marcasite-type RuAs₂ by LDA → θ_D from the mean sound velocity 486.1 K
monoclinic GeSiO₄ (C2/m, No. 12) by LDA (remark: doubtful: it includes the strain energy of another functional's geometry) → energy per atom referenced to the Pmn21 atomic arrangement -0.672 meV/atom